Computed values

elementary step SiH2N(CH3)2* + * → N(CH3)2* + SiH2* on Si-terminated Mo5Si3(110) | harmonic transition-state theory on optB88-vdW//rev-vdW-DF2 (remark: the same calculation in rev-vdW-DF2 missed its lab check on barriers) | log10(kf/s⁻¹) at 200 °C: 3.3 | log10(kf/s⁻¹) at 300 °C: 4.9 | log10(kf/s⁻¹) at 400 °C: 6.1 | log10(k_rev/s⁻¹) at 300 °C, per site at unit coverages: 3.6
gas-phase dissociative electron attachment e⁻ + AlHMeCl → AlHCl + CH3⁻ | r²SCAN-D4//ωB97X-D3(BJ) (remark: not checked against measurements) | thermochemical threshold at 0 K: 3.38 eV